rhombohedral SrBi3Fe3TiO12 (space group R3) | r2SCAN+U | E_f: -2.00 eV per atom
orthorhombic Ca2Au3In4Si2 (space group Cmmm) | r2SCAN | abs. cross section per particle volume (small sphere in water, 400–700 nm): 16 μm²/μm³ | abs. cross section per particle volume (small sphere in water, 700–1350 nm): 6.0 μm²/μm³
Sc3Rh3Ge2Si (space group P-62m) | r2SCAN | average net Bader charge per Sc atom: 1.60 e | average net Bader charge per Rh atom: -0.97 e | average net Bader charge per Ge atom: -1.09 e | average net Bader charge per Si atom: 0.28 e
trigonal K3H2Br (space group P-3m1) | r2SCAN+rVV10 shifted to the HSE06 gap | refractive index extrapolated to infinite wavelength: 1.60 | electronic dielectric constant: 2.57 | index of refraction n for 589 nm light: 1.64 | birefringence Δn at long wavelengths: 0.010 | double refraction for 589 nm light: 0.011 | Abbe's number: 24